Computed values

[PBEsol] tetragonal Ba4 O10 Si3 [I4/mmm, No. 139]: lowest zone-center optical phonon frequency (negative if imaginary) = -103.4 cm-1
[PBEsol] Cs2TiF4Cl2 [C2/m]: lowest zone-center optical phonon frequency (negative if imaginary) = 44.45 cm-1
[HSE06] cubic CsHgCl3 [Pm-3m]: lowest zone-center optical phonon frequency (negative if imaginary) = 36.81 cm-1
[PET-MAD-S 1.6+D3(BJ) (machine-learned potential)] hexagonal F2 I1 Na1 [P6₃/mmc, No. 194]: lowest zone-center optical phonon frequency (negative if imaginary) = -54.55 cm-1